Calculated properties

r2SCAN with semicore states predicts that an O atom (bonded to 4 Zn at 1.92 to 2.04 Å) in amorphous Ga-Zn-O with Ga:Zn = 1:2 (pristine structure from quench run 7) (remark: such values missed their lab check; a learned potential made the glass) has a ¹⁷O quadrupolar coupling constant C_Q of 3.17 MHz. r2SCAN predicts that Fe diffusing by the vacancy mechanism in HfN (hafnium nitride) (Fm-3m, No. 225) (occupying the Hf lattice site, associated with a missing Hf atom) (remark: this method missed its lab check) has an activation energy of diffusion at a fixed vacancy concentration of 3.20 eV. PBE0-D3(BJ)//ωB97X-D3(BJ) predicts that the gas-phase formation of Ta(PH₂)F₄ and HF from TaF₅ and PH₃ by protonolysis (remark: the same calculation in ωB97M-V missed its lab check on activation energies; the saddle lies below the separated products) has a H(TS) − H(separated reactants) at 298 K on the singlet (S = 0) surface of 103.0 kJ/mol. harmonic transition-state theory on r2SCAN+rVV10//rev-vdW-DF2 gives the reaction Co(iPr-dad)2* → Co(iPr-dad)* + iPr-dad* on Co/Si-terminated CoSi(100) precovered with 3.8 I per nm² (1.56 nm² cell, iPr-dad: 1,4-diisopropyl-1,4-diazabutadiene) (remark: the same calculation in rev-vdW-DF2 missed its lab check on clean surfaces' barriers; the energy of spin polarization is rev-vdW-DF2's; the barrier may be too high, as the path starts above the reactants' lowest state; the search may have missed a lower arrangement of the layer; a lower path may have been missed; DFT didn't follow the whole path; the slab's lower magnetic state isn't used; may be too fast, as any rise to the separated fragments isn't counted) a log10 k_f(200 °C) in s⁻¹ of -1.6, a log10 k_f(300 °C) in s⁻¹ of 0.9 and a log10 k_f(400 °C) in s⁻¹ of 2.7. HSE06 predicts that Rh_Ga in GaAl₃P₄ (P-43m, No. 215) (chemically ordered alloy, elemental reservoirs (Δμ_i = 0 for all species)) (remark: a hybrid suits this metal reservoir poorly; not checked against measurements) has a defect formation energy at the valence band maximum (q = -2) of 5.34 eV. r2SCAN gives interstitial P in TaN (P-6m2) (most stable site, P takes a site of N and pushes that atom out, P next to 1 N and 6 Ta, host N displaced off the lattice sites, P taken from P2 gas) (remark: not checked against measurements; the small cell strains the interstitial, raising its energy) a dissolution energy neglecting zero-point vibrations of 6.31 eV and a ZPE-corrected solution energy of 6.38 eV. PBE0-D3(BJ)//ωB97X-D3(BJ) gives the gas-phase dissociative ionization e⁻ + GaMe2(iPr-amd) → GaMe(iPr-amd) + CH3⁺ + 2 e⁻ (iPr-amd: N,N'-diisopropylacetamidinato) (remark: not checked against measurements) a thermochemical threshold at 0 K of 13.23 eV. ωB97M-V/SMD//B3LYP-D4 with no outer waters gives [Ge(C₆H₄O₂)₂(OH)₂]²⁻(aq) (octahedral, singlet, ligand bound by 4 phenolic O; ligand, in any protonation state: catecholate) an IAO partial charge of Ge of 1.64 e, a mean intrinsic atomic orbital charge per catecholate ligand of -1.26 e, an average intrinsic atomic orbital (IAO) charge per OH ligand of -0.56 e and an intrinsic atomic orbital (IAO) charge of the most positive hydrogen of 0.382 e. PBEsol on HSE06 geometries gives the (Ti_Hf + Hᵢ) complex in HfZrO₄ (HZO) (Pc, No. 7) (polar orthorhombic phase, Hf and Zr in alternate (001) planes, charge 0, spin 1/2, about C1 symmetry, nucleus: O with 1 H at 0.97 Å, 1 Ti at 2.15 Å, 1 Hf at 2.26 Å and 1 Zr at 2.33 Å, 2.15 Å from the atom with the most spin) an isotropic hyperfine parameter a for ¹⁷O of 3.33 MHz, an axial component of the ¹⁷O hyperfine tensor, (A∥ − A_iso)/2 of -1.19 MHz, a ¹⁷O NQCC of -5.52 MHz and an atomic spin population (Voronoi partitioning) of 0.009 electrons. RPBE predicts that P replacing Si at the coincidence heterointerface of the tetragonal polymorph of WSi₂, (110) face, and the N-terminated (111) face of TiN (0.71 nm² of interface per solute atom, surface cell ratio 4:9, relative rotation 0.2°, residual TiN strain 1.2% / 0.4%) (remark: not checked against measurements; an idealized interface, with no sites tried inside the TiN) has a minimum segregation energy over all sites, relative to a substitutional site in bulk WSi₂ (negative if bound) of -0.71 eV. HSE06 on r2SCAN geometries predicts that the Ga vacancy at the Sb-core 30° Shockley partial in GaSb (gallium antimonide) (F-43m, No. 216) (Burgers vector 1/6⟨112⟩, line along ⟨110⟩, glide plane (111), core structure: glide set, with its core atoms paired along the line, one defect per 17.3 Å of line) (remark: not checked against measurements; includes the potential of a charged line, which depends on the cell; an electronic state is unsure) has an ε(-1/-2) − E_VBM,bulk at the core of 0.29 eV and an ε(-2/-3) − E_VBM,bulk at the core of 0.52 eV. r2SCAN gives an O atom (bonded to 2 In and 1 Ga; 2.41 Å from the defect) at interstitial H (charge -1; as a hydroxyl; nearest metals Ga at 2.4 Å, Ga at 2.4 Å, Ga at 2.5 Å, In at 2.6 Å and Ga at 2.8 Å) in amorphous phase of In-Ga-Zn-O with 1:4:1 cation stoichiometry (remark: not checked against measurements; a learned potential made the glass; metals trap two of the electrons, and in HSE06 such forms are almost never as stable as charge +1; includes a lasting rearrangement of the glass; without the cell's charged background, about 0.2 eV higher per unit of positive charge; with the core hole its sign may differ) an initial-state O 1s core-level binding energy shift relative to the O average in the defect-free film of -0.56 eV and an initial-state contribution to the O 1s binding energy shift, referenced to the same atom with no defect present of -0.39 eV. HSE06 + one-dimensional multiphonon theory gives Ag_Ga in zinc-blende gallium phosphide (spin magnetic moments of 2 and 1 μB in charge states 0 and -1, respectively) (remark: the spin is unsure; from an extrapolated curve; other routes probably dominate; such values missed their lab check badly, and real capture can be far faster) a σ_p (direct multiphonon, 300 K, q = -1) of 4.4e-16 cm², a σ_p (direct multiphonon, 150 K, q = -1) of 7.7e-17 cm², a σ_p (direct multiphonon, 450 K, q = -1) of 1.5e-15 cm², a C_p (300 K, direct multiphonon capture, defect charge q = -1 before capture) of 6.3e-09 cm³/s and an E_a(σ_p) near 300 K, q = -1 before capture of 0.08 eV. HSE06 (relaxed in HSE06) predicts that interstitial O in non-crystalline Ga-Zn oxide of metal ratio Ga:Zn = 5:1 (peroxide site (stable at charge 0), O(1) coordinated by Ga 1.89 Å, O(2) by Ga 1.93 Å and Ga 1.96 Å) (remark: a learned potential made the glass; not checked against measurements, and a related check on crystals missed; one site in one model; a lower form of another sort isn't counted) has a (0/-1) thermodynamic transition level below the conduction band edge of 0.86 eV, a (-1/-2) thermodynamic transition level below the conduction band edge of 2.10 eV, a (0/-1) thermodynamic transition level above the valence band edge of 2.48 eV and a (-1/-2) thermodynamic transition level above the valence band edge of 1.24 eV. binary-encounter-Bethe (BEB) theory on G0W0 levels//ωB97X-D3(BJ) predicts that gaseous RuF3 (name: ruthenium trifluoride) (remark: not checked against measurements) has a maximum total electron ionization cross section σ_max of 8.69 Å² and an electron energy at the ionization cross section maximum of 106 eV. rev-vdW-DF2 predicts that the reaction Ru(Me-amd)2(CO)2* → Ru(CH3NC(CH3)NCH2)(Me-amd)(CO)2* + H* on Ru(0001) precovered with 3.8 NH per nm² (1.59 nm² cell, Me-amd: N,N'-dimethylacetamidinate) (remark: this method missed its lab check on clean surfaces' barriers) has an activation energy from the adsorbed reactant of 0.48 eV and an apparent activation energy relative to the gas-phase reactant of -3.23 eV. HSE06 gives N on O's site in monoclinic HfO2 (P21/c) (threefold O site, charge +4, 1 unpaired electron, N relaxed off the site, like an interstitial beside a vacancy) a minimum principal value of the onsite force-constant tensor Φ_ii of the nitrogen atom of 6.9 eV/Å², an intermediate principal on-site spring constant k_mid of nitrogen of 36.3 eV/Å² and an on-site spring constant k_max of nitrogen in the direction of greatest stiffness of 42.3 eV/Å². HSE06 on r2SCAN+rVV10 geometries predicts that Y(Hf) substitutional point defect at the 180° domain wall with (010) wall plane in FE orthorhombic Pca2_1 Hf₀.₅Zr₀.₅O₂ (tetragonal pattern kept, polar layers in register, cations ordered in planes alternating along c, -2% biaxial strain across the polar axis, charge -1, defect at (0, 0, 0) of the non-polar parent cell, one defect per 53 Å² of wall, wall moving with O staying in its cation tetrahedron) (remark: not checked against measurements; the wall slides freely from some places; uncorrected for its images' field, which can attract the wall) has a highest overall energy barrier for domain-wall motion past the defect in the easier direction of 0.433 eV and a highest overall energy barrier for domain-wall motion past the defect in the harder direction of 0.501 eV. transition-state theory on rev-vdW-DF2 with r2SCAN+rVV10's prefactor gives a single In adatom on a bare TiO₂ anatase (101) slab (remark: the same calculation in r2SCAN+rVV10 missed its lab check on barriers) a jump rate per path along the easiest diffusion direction at 25 °C of 2.2e+06 s⁻¹, a jump rate per path along the easiest diffusion direction at 100 °C of 3.3e+07 s⁻¹, a jump rate per path along the easiest diffusion direction at 250 °C of 7.6e+08 s⁻¹ and a jump rate per path along the easiest diffusion direction at 400 °C of 4.3e+09 s⁻¹. HSE06 on r2SCAN+rVV10 geometries predicts that Pca2₁ Hf₀.₅Zr₀.₅O₂ with 3.12% Be on cation sites, compensated by vacancies on 1.56% of O sites ((001) film, -2% biaxial strain, Zr₁₆Hf₁₅BeO₆₃ SQS cell, homogeneous polarization switching via the tetragonal phase) (remark: not checked against measurements) has a switching barrier E_b of 40.7 meV per formula unit. PBEsol on HSE06 geometries predicts that the (Y_Al + Y_Al) complex in α-alumina (charge +1, spin 1/2, about C1 symmetry, nucleus: Y with 8 O at 2.07 to 3.00 Å, part of the defect, 4.12 Å from the atom with the most spin) (remark: the isotropic part lacks core polarization) has an isotropic hyperfine constant a of yttrium-89 of -4.85 MHz and an anisotropic ⁸⁹Y hyperfine parameter b (A∥ = a + 2b) of -5.65 MHz. binary-encounter-Bethe (BEB) theory on G0W0 levels//ωB97X-D3(BJ) gives gaseous ScCl3(NHMe2) (name: trichloro(dimethylamine)scandium) (remark: not checked against measurements) a 100 eV total electron ionisation (EI) cross-section of 21.4 Å², a 200 eV total electron ionisation (EI) cross-section of 16.7 Å², a 500 eV total electron ionisation (EI) cross-section of 9.69 Å² and a 1000 eV total electron ionisation (EI) cross-section of 5.84 Å². LAK on r2SCAN geometries predicts that an In atom (bonded to 5 O; 3.10 Å from the defect) at an O vacancy (charge +2; the missing O was bonded to 1 In, 1 Ga and 1 Zn; nearest metals Zn at 2.7 Å, Zn at 2.7 Å, Ga at 2.8 Å, In at 3.1 Å and Ga at 3.6 Å) in amorphous phase of In-Ga-Zn-O with 2:1:2 cation stoichiometry (remark: such values missed their lab check, which had only other elements; a learned potential made the glass; includes a lasting rearrangement of the glass) has a C_Q(¹¹⁵In) of 248 MHz. HSE06 gives oxygen vacancy in amorphous mixed In–Ga oxide, metal ratio In:Ga = 2:1 (average over 6 sites, each O site surrounded by 1 In + 2 Ga) (remark: a learned potential made the glass; not checked against measurements; the RPA puts such levels lower in energy; some of its traps are shallow in r2SCAN, and may ionise in a larger cell; leaves out sites that trap nothing; at some sites another trap is over 1 eV lower) a depth of the +2/0 charge-transition level below the conduction-band minimum, same site for both charge states of -0.43 eV. rev-vdW-DF2 gives MoOCl* → MoO* + Cl* on Si-terminated Mo₃Si(110) with 14.8 Si/nm² preadsorbed (A = 1.35 nm²) (remark: this method missed its lab check on clean surfaces' barriers; the surface itself rearranges; an adsorbed state may be short-lived; the layer rearranges into a higher form than its reference, and a lower one may exist; the layer has a lower arrangement that the search missed) a reverse activation energy relative to the separately adsorbed products of 0.27 eV. r2SCAN+rVV10 predicts that In/GaAs(110) (single adatom, bare surface) (unreacted with the surface) (remark: this method missed its lab check) has a −E_ads, relative to the free atom (positive for stable adsorption) of 2.07 eV. r2SCAN+rVV10 with HSE06 band edges predicts that Ta_Mg in MgZnSe₂ (P-4m2, No. 115) (alloy with ordered site occupancies) has a maximum stable charge state of 3 e. r2SCAN gives heavily doped SiGe (F-43m) with 3.12% substitution of Ge by Zn ([Zn] = 7.3×10²⁰ cm⁻³) (chemically ordered alloy, periodic neutral impurities, r2SCAN lattice of the undoped host, spin-orbit coupling neglected) (remark: the same calculation in HSE06 missed its lab check; the band is ill-defined at some k-points) an optical m* for p-type carriers of 0.360 m_e and a plasma energy E_p without background dielectric screening of 2.37 eV. non-spin-polarized r2SCAN+rVV10//rev-vdW-DF2 in VASP predicts that the reaction Ir(C2H4)(Cp)* → Ir(Cp)* + C2H4* on Ir(100) (remark: the same calculation in rev-vdW-DF2 missed its lab check; these minima needn't be the lowest) has a forward activation energy from the local minimum immediately preceding the transition state of 0.190 eV and an E_TS − E(local minimum just after the TS) of 0.680 eV. HSE06 predicts that an Al vacancy near the interface of SiO₂ on polar Al₀.₂₅Ga₀.₇₅N surfaces (site 5.8 Å inside Al₀.₂₅Ga₀.₇₅N from interface 1, where the metal face (0001) of Al₀.₂₅Ga₀.₇₅N meets SiO₂, with 4 N nearest neighbours) (remark: one site in one model; shallow levels aren't counted; the defect moves or rebonds away from this site) has an equilibrium trap charge state with the Fermi level at E_v of Al₀.₂₅Ga₀.₇₅N of 4 e and a stable charge state for the Fermi level at the Al₀.₂₅Ga₀.₇₅N conduction band minimum of -3 e. HSE06 predicts that a vanadium-for-Al substitution in rhombohedral perovskite lanthanum aluminate (charge-state-specific ground-state geometry) (remark: rough, as the host's stress is far from linear; the supercell may bias an open shell's anisotropy; not checked against measurements) has a (+2/+1) charge transition level above the VBM at -1.5% hydrostatic volume change of 1.630 eV, a (+2/+1) charge transition level above the VBM at +1.5% hydrostatic volume change of 1.591 eV, an ε(+2/+1) − E_VBM at +2% biaxial (001) strain of 1.464 eV, a Fermi level above E_V at which the stable charge state changes between +2 and +1, for the lowest-energy defect orientation at -1% strain under uniaxial stress along [100] of 1.527 eV and a Fermi level above E_V at which the stable charge state changes between +2 and +1, for the lowest-energy defect orientation at +1% strain under uniaxial stress along [100] of 1.555 eV. LDA predicts that the CdCl₂ (top)/ZrSe₂ (bottom) bilayer with antiparallel alignment and AbC AcB stacking (stacking listed bottom to top, anions in uppercase, layers strained to a common in-plane lattice constant) (remark: not checked against measurements) has a vertical separation between the closest atomic planes of neighboring layers of 2.899 Å, an electrostatic potential step Δφ across the slab (vacuum above minus below) of 100.4 mV, an interlayer shear mode frequency in the rigid-layer approximation of 16.9 cm^-1 and a rigid-layer breathing mode frequency of 33.5 cm^-1.